Computed values

1. TiTaRu4AlSi (P4/mmm), temperature: 300, mass of: Ta, mass: 145.0: Boltzmann equation in r2SCAN, with Ta's mass set to 145 (remark: without scattering by electrons) b-axis lattice thermal conductivity at 300 K (BTE, r2SCAN) with the atomic mass of one element changed 18.29 W/mK, c-axis lattice thermal conductivity at 300 K from the Boltzmann transport equation in r2SCAN with the atomic mass of one element altered 17.97 W/mK